First-principles data

SrCa2GeS4 (space group Cm)
functional: r2SCAN meta-GGA
total magnetic moment per atom: 0.00 μ_B/atom

tungsten diboride (space group R$\bar{3}$m, no. 166)
functional: DFT (PBEsol)
total magnetic moment per atom: 0.00 μ_B/atom

Li2LaCoH8 (space group P-3m1)
functional: r2SCAN meta-GGA
heat of formation: -0.49 eV per atom

ErScNi (space group Pm)
functional: r2SCAN meta-GGA
bulk modulus B$_0$: 73 GPa

Cs$_2$Ba$_4$Ag$_2$Au$_{21}$ intermetallic (space group R$\bar{3}$m, no. 166)
functional: r²SCAN+rVV10
elongation of the equilibrium morphology: 1
degree of flatness of the equilibrium particle shape: 4.3
proportion of the equilibrium particle surface occupied by the dominant facet type: 69 %
Wulff-averaged surface energy: 0.36 J/m2
E$_{form}$ (5 nm NP): -0.284 eV per atom
sphericity of the equilibrium crystal shape: 0.65

Ca$_2$In(OH)S$_3$ (space group R$\bar{3}$m, no. 166)
functional: HSE06+D3
theoretical band-gap energy: 3.05 eV

strontium niobium oxide (SrNb$_2$O$_4$) (space group Pbcm, no. 57)
functional: HSE06 hybrid DFT
theoretical minimum direct energy gap: 2.22 eV
theoretical E$_g$^SOC: 1.89 eV

V$_2$P$_4$S$_{13}$ (space group P$\bar{1}$, no. 2)
functional: r²SCAN+rVV10
maximum atomic magnetic moment μ$_{max}$: 1.71 μ_B
saturation magnetization: 0.00 T
magnetic energy difference ΔE = E$_{other}$ − E$_{FM}$ (lowest-energy other order): -1 meV per magnetic atom